Calculated properties

HSE06 predicts that orthorhombic Ca$_2$RuCoSn$_4$ (Amm2) ((001) biaxial strain, ε = +1.5%) (remark: doubtful) has a near-Fermi-level density of states (DOS, window half-width ≈ 0.2 eV) of 0.414 states/eV per atom. AM05 gives orthorhombic MnCoB$_2$ (Pmc2$_1$) (remark: doubtful: the average over energy may be far from the value at the Fermi level itself, and can even change the other way) a near-Fermi-level density of states (DOS, window half-width ≈ 0.2 eV) of 0.650 states/eV per atom.